TiO2(B) in C2/m, no. 12, (100) surface plane, 11.5 Å slab by DFT-LDA → surface formation energy 0.95 J/m²; vs experimental value: TiO2 (rutile, P42/mnm): mean surface energy = 2.2 J/m² (anhydrous surface)
FeAl(110) surface in Pm-3m, no. 221, 8.0 Å slab by GGA-PBEsol → density of electronic states g(E) within roughly 0.2 eV on either side of the Fermi level 0.984 states/eV per atom, electron spin polarization in an energy window around E_F -57.43 %, max. atomic spin moment m_s 1.965 μ_B
MnP-type PdSi(010) surface in Pnma, no. 62, 3.4 Å slab by PET-OMat-S (machine-learned potential) → surface formation energy 1.16 J/m²
Ga5AlAs6 in C222 by MACE-MPA-0+D3(BJ) (machine-learned potential) → atomic volume 22.8 A^3/atom
CaF2-type CoSi2(111) surface, 15.4 Å slab by DFT-LDA → work function φ 5.21 eV; vs experimental value: CoSi2 (Fm-3m): work function = 4.4 eV (approximate mid-value of reported values)
MAX-phase Ta2GaC, substitutional boron impurity at the carbon site, 1 out of 8 by WC (remark: doubtful: it includes the strain energy of another functional's geometry) → ΔE_sub 0.11 eV
RhCo(10-11) surface in R-3m, no. 166, 4.5 Å slab by r²SCAN (remark: doubtful: it includes the strain energy of another functional's geometry) → surface formation energy 2.20 J/m²
Sb2Se2Te in R3m, sheet, 1 layer by PBE+D3(BJ) (remark: doubtful) → conduction band minimum below the vacuum level 4.65 eV